Calculated properties

tetragonal YIn$_{4}$P$_{5}$ (space group I$\bar{4}$m2, tetragonal)
functional: optB86b-vdW
remark: doubtful: it includes the strain energy of another functional's geometry
heat of formation: -0.34 eV/atom

tetragonal Sc$_{3}$ZrSn$_{2}$ (space group P$\bar{4}$m2, tetragonal)
functional: r²SCAN
heat of formation: -0.63 eV/atom

hexagonal VRh$_{3}$ (space group P6$_{3}$/mmc, hexagonal)
functional: MS-B86bl
remark: doubtful: it includes the strain energy of another functional's geometry
heat of formation: -0.44 eV/atom

triclinic Li$_{2}$InScSe$_{3}$S (space group P1, triclinic)
functional: PBEsol
heat of formation: -1.15 eV/atom

tetragonal Hf$_{3}$NbC$_{2}$N$_{2}$ (space group P4mm, tetragonal)
functional: WC
heat of formation: -1.33 eV/atom

MgNi2Al (space group P4/mmm)
functional: LDA
heat of formation: -0.42 eV/atom

hexagonal ScHf$_{5}$ (space group P$\bar{6}$2m, hexagonal)
functional: LDA
remark: doubtful: it includes the strain energy of another functional's geometry
heat of formation: 0.03 eV/atom

hexagonal Ba$_{2}$NiAgAs$_{2}$ (space group P$\bar{6}$m2, hexagonal)
functional: PET-OMat-S (machine-learned potential)
heat of formation: -0.69 eV/atom

orthorhombic NbNi$_{2}$ (space group Cmcm, orthorhombic)
functional: HSE06
remark: doubtful
heat of formation: -0.22 eV/atom

orthorhombic Ta$_{2}$ZnAl (space group Amm2, orthorhombic)
functional: r²SCAN
heat of formation: -0.16 eV/atom

monoclinic Ga$_{4}$Se$_{3}$S$_{2}$ (space group C2/m, monoclinic)
functional: r2SCAN+D3(BJ)
heat of formation: -0.56 eV/atom

cubic Sr$_{3}$MgO (space group Pm$\bar{3}$m, cubic)
functional: MS0
heat of formation: -1.10 eV/atom

Cu2CrBr6 (space group R-3)
functional: LDA
remark: doubtful: it includes the strain energy of another functional's geometry
heat of formation: -0.69 eV/atom

orthorhombic Cu$_{3}$TaS$_{2}$Te$_{2}$ (space group Cmm2, orthorhombic)
functional: HSE06
remark: doubtful: it includes the strain energy of another functional's geometry
heat of formation: -0.57 eV/atom

trigonal Ta$_{6}$CN$_{2}$ (space group P$\bar{3}$1m, trigonal)
functional: LDA
heat of formation: -1.01 eV/atom

tetragonal NbCu$_{2}$Al$_{3}$ (space group P4/mmm, tetragonal)
functional: HSE06
remark: doubtful: it includes the strain energy of another functional's geometry
heat of formation: -0.24 eV/atom

baddeleyite-type TaNO
functional: PBEsol
heat of formation: -2.07 eV/atom

trigonal SrMgCdH$_{6}$ (space group P312, trigonal)
functional: r²SCAN
heat of formation: -0.20 eV/atom

trigonal Pt$_{3}$Au$_{2}$ (space group P$\bar{3}$m1, trigonal)
functional: HSE06
heat of formation: 0.04 eV/atom

tetragonal ordered MgHf$_{0.5}$Zr$_{0.5}$Cu$_{2}$ (space group P4/mmm, tetragonal)
functional: SCAN
remark: doubtful: it includes the strain energy of another functional's geometry
heat of formation: -0.24 eV/atom

hexagonal LiCdSb (space group P6$_{3}$mc, hexagonal)
functional: PET-OMat-S+D3(BJ) (machine-learned potential)
heat of formation: -0.32 eV/atom

monoclinic dinickel boride (space group C2/m, monoclinic)
functional: PBEsol
heat of formation: -0.33 eV/atom
measured: Ni2B (tetragonal, I4/mcm): formation enthalpy -63.8 kJ/mol (298 K)

tetragonal RbAgGe$_{2}$ (space group P4/mmm, tetragonal)
functional: r²SCAN
heat of formation: 0.37 eV/atom

orthorhombic ordered W$_{0.5}$Mo$_{0.5}$Rh (space group Pmmm, orthorhombic)
functional: PBEsol
heat of formation: -0.20 eV/atom